Task: estimate the HSE06 hybrid DFT result for the Zr3TaSi2(110) surface (#42) (6.8 Å film).
Answer: calculated band gap 0.0 eV

Task: estimate the MACE-MPA-0 (machine-learned potential) result for the (110) surface of TiNb3 (Fm-3m) (13.8 Å film).
Answer: surface energy γ 1.9 J m-2

Q: What does r2SCAN meta-GGA give for Va_Ag^{0} in Y3Au2Ag (#123) (24-atom cell)?
A: The average DOS within approximately ±0.4 eV of the Fermi level is 0.685 states/eV per atom.

Task: estimate the DFT (PBEsol) result for Va_Br^{0} (site 4 of 4) in ferroelectric α-dipotassium tetrabromozincate (#4) (28-atom cell).
Answer: total spin magnetic moment of the cell 0.999 μ_B and maximum atom-resolved spin moment 0.239 μ_B

Q: What does DFT-LDA give for the Ni3AgAl4(110) surface (#123) (8.1 Å film) (remark: doubtful)?
A: The average DOS within approximately ±0.2 eV of the Fermi level is 0.503 states/eV per atom.

Task: estimate the r2SCAN meta-GGA result for ordered Cs1.5Rb0.5HgSn (#6).
Answer: lattice constant a 7.087 Å, cell parameter along the b axis 7.208 Å and c 7.535 Å

Q: What does r2SCAN meta-GGA give for Zn_Fe in FeCo3Ga2 (#123) (1 in 4) (remark: doubtful: the cells may be in different spin or electronic states, so their differences needn't come from the stated change)?
A: The average DOS within approximately ±0.4 eV of the Fermi level is 0.416 states/eV per atom, the near-EF spin polarization is -9.70 % and the total spin magnetic moment of the cell is 15.15 μ_B.

Q: What does r2SCAN meta-GGA give for the TiRh2(100) surface (#62) (10.5 Å film)?
A: The surface energy γ is 2.6 J m-2.

Q: What does r2SCAN meta-GGA give for Sc4Ir3RhPt4Zn4 (P-43m)?
A: The formation energy is -0.9 eV atom⁻¹.

Q: What does HSE06 hybrid DFT give for CaPt2Ga2 (#129)?
A: The average DOS within approximately ±0.2 eV of the Fermi level is 0.369 states/eV per atom.

Task: estimate the rev-vdW-DF2 result for a sheet of ordered InTe0.5Se0.5 (#164) (2 layers).
Answer: valence band maximum below the vacuum level 5.7 eV

Q: What does DFT (PBEsol) give for As_O in delafossite ScCuO2 (#166) (7.14% As)?
A: The total spin magnetic moment of the cell is 1 μ_B and the maximum atom-resolved spin moment is 0.162 μ_B.